Calculated properties

At the HSE06 level, the Ca(La)–N(O) pair in rhombohedral lanthanum aluminate (lowest-energy structure taken separately for each charge) (remark: rough, as the host's stress is far from linear; depends on the cell's size; its two charges lie on unlike sites or axes; not checked against measurements) shows a pressure coefficient of the transition level's height above the valence band (+4/+3) of -23 meV/GPa and a pressure coefficient of the transition level's depth below the conduction band (+4/+3) of 13 meV/GPa.